Simulation summary

According to r2SCAN+rVV10 with HSE06 band edges, Pd3Te2 (010) on boron arsenide (110) (remark: this method failed a lab check: a barrier's change between two metals on one substrate) has a Schottky barrier to the conduction band of 1.45 eV and a Schottky barrier to the valence band of 0.301 eV.
According to r2SCAN+rVV10 with HSE06 band edges, chrome carbide (001) on bismuth indate (100) (remark: this method failed a lab check: a barrier's change between two metals on one substrate) has a Schottky barrier to the conduction band of 1.30 eV and a Schottky barrier to the valence band of 2.54 eV.